DFT results

w-AlN, carbon–vacancy defect pair (C_N–V_Al), total spin moment of 0 μB in the 0 charge state and 1 μB in the -1 charge state, with a metastable structure in the -1 charge state by HSE06 hybrid DFT (remark: it has rearranged away from the named sites; one charge is never the lowest (negative U); the same atoms are lower as another defect; such energies were too low in their lab check) → vertical emission energy for recombination of a conduction band electron with the defect in charge state 0 0.63 eV, Franck-Condon photoionization energy for electron release from charge -1 2.46 eV, vertical emission energy for radiative capture of a hole by the defect in charge state -1 3.13 eV, vertical optical transition energy for hole ionization at q = 0 4.97 eV
bixbyite In2O3 (space group Ia-3), Se on O's site, net spin 0 μB at charge +4 and 1 μB at charge +3 by HISS (remark: it has rearranged away from the named sites; one charge is never the lowest (negative U); the host also self-traps holes; such values missed their lab check) → vertical emission energy for radiative capture of a hole by the defect in charge state +3 0.18 eV
zinc-blende Si0.5Ge0.5 (space group F-43m), boron–vacancy defect pair (B_Si–V_Si), alloy with ordered site occupancy, spin-only moment 1 μ_B at charge state 0, 2 μ_B at charge state -1 by HSE06 hybrid DFT (remark: the spin is unsure; such energies were too low in their lab check) → vertical emission energy for recombination of a conduction band electron with the defect in charge state 0 0.55 eV, Franck-Condon photoionization energy for electron release from charge -1 0.80 eV, vertical emission energy for radiative capture of a hole by the defect in charge state -1 0.29 eV, vertical optical transition energy for hole ionization at q = 0 0.54 eV
orthorhombic Si2N2O (space group Cmc21), silicon-site vanadium, overall spin moment 0 μB when the defect charge is +1, 1 μB when it is 0 by r2SCAN meta-GGA (remark: such energies were too low in their lab check) → vertical emission energy for recombination of a conduction band electron with the defect in charge state +1 3.40 eV, Franck-Condon photoionization energy for electron release from charge 0 5.05 eV, vertical emission energy for radiative capture of a hole by the defect in charge state 0 0.58 eV, vertical optical transition energy for hole ionization at q = +1 2.23 eV
m-HfO2, magnesium–titanium defect pair (Mg_Hf–Ti_Hf), total spin moment of 0 μB in the 0 charge state and 1 μB in the -1 charge state, with a metastable structure in the -1 charge state by r2SCAN meta-GGA (remark: one charge is never the lowest (negative U); such energies were too low in their lab check) → vertical emission energy for recombination of a conduction band electron with the defect in charge state 0 0.56 eV
wurtzite GaN (space group P63mc), germanium–vacancy defect pair (Ge_Ga–V_Ga), overall spin moment 2 μB when the defect charge is 0, 1 μB when it is -1 by DD-r2SCAN (remark: such values missed their lab check) → vertical emission energy for recombination of a conduction band electron with the defect in charge state 0 1.28 eV, Franck-Condon photoionization energy for electron release from charge -1 2.51 eV, vertical emission energy for radiative capture of a hole by the defect in charge state -1 1.18 eV, vertical optical transition energy for hole ionization at q = 0 2.41 eV
rutile TiO2 (space group P42/mnm), Mo on Ti's site, net spin 0 μB at charge +2 and 1 μB at charge +1 by HISS (remark: depends on the cell's size; such values missed their lab check) → vertical emission energy for recombination of a conduction band electron with the defect in charge state +2 0.51 eV, Franck-Condon photoionization energy for electron release from charge +1 2.89 eV
monoclinic Ga2O3, hafnium–vacancy defect pair (Hf_Ga–V_Ga), on Ga bonded to 4 O at 1.84 Å on average and Ga bonded to 4 O at 1.84 Å on average, magnetization 1 μB per cell at charge -1 and 0 μB per cell at charge -2, not the lowest-energy form at charge -1 by HISS (remark: it has rearranged away from the named sites; one charge is never the lowest (negative U); the host also self-traps holes; such values missed their lab check) → vertical emission energy for radiative capture of a hole by the defect in charge state -2 0.70 eV, vertical optical transition energy for hole ionization at q = -1 3.65 eV
diamond cubic Si (space group Fd-3m), gold substitutional neighboring a vanadium interstitial defect, overall spin moment 2 μB when the defect charge is +2, 1 μB when it is +1 by HISS (remark: may be a broken-symmetry spin state; such values missed their lab check) → vertical emission energy for recombination of a conduction band electron with the defect in charge state +2 1.13 eV, Franck-Condon photoionization energy for electron release from charge +1 1.35 eV, vertical emission energy for radiative capture of a hole by the defect in charge state +1 0.07 eV, vertical optical transition energy for hole ionization at q = +2 0.29 eV
sapphire (Al2O3), oxygen divacancy (V_O–V_O), overall spin moment 0 μB when the defect charge is +2, 1 μB when it is +1 by HISS (remark: such values missed their lab check) → vertical emission energy for recombination of a conduction band electron with the defect in charge state +2 3.80 eV, Franck-Condon photoionization energy for electron release from charge +1 6.18 eV, vertical emission energy for radiative capture of a hole by the defect in charge state +1 3.27 eV, vertical optical transition energy for hole ionization at q = +2 5.65 eV
zinc-blende GaAs (space group F-43m), gallium-site sodium, overall spin moment 0 μB when the defect charge is 0, 1 μB when it is -1 by DD-r2SCAN (remark: the spin is unsure; may be a broken-symmetry spin state; such values missed their lab check) → vertical emission energy for recombination of a conduction band electron with the defect in charge state 0 0.95 eV, vertical optical transition energy for hole ionization at q = 0 0.39 eV
diamond-cubic Ge, silicon–hydrogen defect pair (Si_Ge–H_i), overall spin moment 0 μB when the defect charge is +1, 1 μB when it is 0 by HISS (remark: one charge is never the lowest (negative U); such values missed their lab check) → vertical emission energy for recombination of a conduction band electron with the defect in charge state +1 0.13 eV, Franck-Condon photoionization energy for electron release from charge 0 0.28 eV, vertical emission energy for radiative capture of a hole by the defect in charge state 0 0.78 eV, vertical optical transition energy for hole ionization at q = +1 0.93 eV